Task: estimate the r2SCAN result for a (001) slab of Na3BO4 (P21/c) (remark: perhaps lowered by a distortion).
Answer: surface energy per unit area 0.54 J/m²